Calculated properties

SrLa5Ag6, (010)-cut slab, t_film ≈ 8 Å, surface ∥ parent {110}_cubic by HSE (remark: doubtful) → density of states within about 0.2 eV of the Fermi energy 0.813 states/eV per atom
Cu2Te (C2/m) by HSE06+D3(BJ) → density of states within about 0.4 eV of the Fermi energy 0.160 states/eV per atom
SnTeS4 (P2/m), freestanding sheet, 4L by optPBE-vdW → ionisation energy 6.10 eV
Cu3SbS4 (P-43m), point defect Ge_{Sb}, 1 in every 4 substituted by r²SCAN → unit-cell parameter a 5.340 Å, ⟨d⟩ from the doped site to its 4 NNs 2.272 Å, relative variation of the volume per atom -1.826 %
CuGa4AlO8 (F-43m), point defect V_{Ga}[0], cell size N_atoms = 28 by r2SCAN+rVV10 (remark: doubtful: a missing or small moment may come from starting with too little spin, or none) → density of states within about 0.4 eV of the Fermi energy 0.411 states/eV per atom
Ti3SiO8 (P2/m), point defect V_{Ti}[0] (site 1 of 2), cell size N_atoms = 48 by r2SCAN+D3(BJ) (remark: doubtful: the moment doesn't fit the electron count, so bands are partly filled on this k-mesh) → net spin magnetization integrated over the cell 3.889 Bohr magnetons, max. atomic spin moment m_s 0.735 Bohr magnetons
(10-11)-oriented Co2Pd3 surface (R-3m), d_slab = 4.6 Å by r²SCAN → surface energy per unit area 1.84 J/m²
(11-20)-oriented CsNaCd2Sb2 surface (P-3m1), d_slab = 7.3 Å by r²SCAN → surface energy per unit area 0.36 J/m²
(10-10)-oriented Pd2NiTe6 surface (P-31m), d_slab = 11.9 Å by PET-OMat-S (machine-learned potential) → surface energy per unit area 0.52 J/m²
Hf4InN (P2/m) by r²SCAN → ΔE_f -0.74 eV atom⁻¹
Ta2Mn3Ni (P63/mmc) by GGA-PBEsol → density of states within about 0.4 eV of the Fermi energy 0.976 states/eV per atom, Hill shear modulus 120.0 GPa, aggregate Young's modulus Y (VRH) 314.2 GPa, C11 449.4 GPa, C12 215.2 GPa, C13 168.6 GPa
Cd5ZnS2Se4 (Cm), point defect V_{Cd}[0] (site 3 of 5), 36 atoms per supercell, pure elements as reference by MACE-MPA-0+D3(BJ) (machine-learned potential) → ΔE_f 2.34 eV
VZn7 (Fm-3m), point defect Cr_{V}, 1 in every 4 substituted by AM05 (remark: doubtful: it includes the strain energy of another functional's geometry) → substitution energy 0.60 eV
vacancy-ordered double perovskite Cs2TeBr6 (Fm-3m), (111) surface, 6.3 Å film by DFT-LDA (remark: doubtful: it includes the strain energy of another functional's geometry) → surface energy per unit area 0.11 J/m²
V4O2HF7 (P1) by GGA-PBEsol → average volume per atom 11.4 Å³/atom
V6TeSe (Pm-3) by HSE → density of states within about 0.4 eV of the Fermi energy 0.413 states/eV per atom, ΔE_mix vs. Pm-3n V3Te and Pm-3n V3Se 24.88 meV/atom
NaTl3Cu4Te2O12 (C2/m) by HSE (remark: not the ground state) → theoretical maximum gap around the Fermi energy 2.852 eV, theoretical energy of the lowest unoccupied state relative to the highest occupied state 2.852 eV, max. atomic spin moment m_s 0.740 Bohr magnetons
MgZn3Se4 (P-43m), point defect V_{Zn}[0], 32 atoms per supercell, pure elements as reference by GGA-PBEsol → ΔE_f 3.48 eV
Ta2N (P-31m), point defect W_{Ta}, 1 in every 18 substituted by HSE → substitution energy 1.53 eV
(001)-oriented BaTiS4 surface (C2/c), d_slab = 5.6 Å by HSE → average nearest-neighbor distance 2.300 Å, distance between the top and bottom atomic planes of the slab 4.604 Å, shortest interatomic distance d_min 2.080 Å
MgYAu2 (P63/mmc), (10-10) surface, 8.0 Å film by HSE → theoretical energy band gap 0.00 eV
baddeleyite-type TaNO, point defect Lu_{Ta}, 6.25% Lu-doped by SOGGA (remark: doubtful: the moment doesn't fit the electron count, so bands are partly filled on this k-mesh) → net spin magnetization integrated over the cell 1.092 Bohr magnetons, max. atomic spin moment m_s 0.148 Bohr magnetons
YSc5N6 (P4/mmm), point defect Hf_{Sc} (site 2 of 3), 1 in every 20 substituted by GGA-PBEsol → theoretical energy of the lowest unoccupied state relative to the highest occupied state 0.000 eV
(11-20)-oriented RbLi2InCl6 surface (R-3), d_slab = 9.6 Å by HSE → average nearest-neighbor distance 2.466 Å, distance between the top and bottom atomic planes of the slab 9.201 Å, shortest interatomic distance d_min 2.266 Å